gas-phase dissociation HfCp2(NH2)⁺ → HfCp2 + NH2⁺ / ωB97M-V//ωB97X-D3(BJ) (remark: not checked against measurements; a ground state's spin is unsure) / dissociation energy D_0: 10.47 eV
WCl2⁻ + OH dissociation channel of gas-phase WCl2(OH)⁻ / ωB97M-V//ωB97X-D3(BJ) (remark: not checked against measurements; a ground state's spin is unsure) / dissociation energy D_0: 3.97 eV
gas-phase dissociation FeCpCl(CO)⁻ → FeCpCl⁻ + CO / ωB97M-V//ωB97X-D3(BJ) (remark: not checked against measurements; a ground state's spin is unsure) / dissociation energy D_0: 0.63 eV
gas-phase reaction InCl2(AsH3)⁻ → InCl(AsH3)⁻ + Cl / ωB97M-V//ωB97X-D3(BJ) (remark: not checked against measurements) / dissociation energy D_0: 4.79 eV